Task: estimate the LAK on r2SCAN geometries result for a Ga atom (bonded to 4 O at 1.77 to 1.90 Å) in reduced-density amorphous InGaZnO4 (ρ = 5.24 g cm⁻³) (defect-free, quenched sample 2) (remark: such values missed their lab check; a learned potential made the glass).
Answer: ⁷¹Ga quadrupolar coupling constant C_Q -24.2 MHz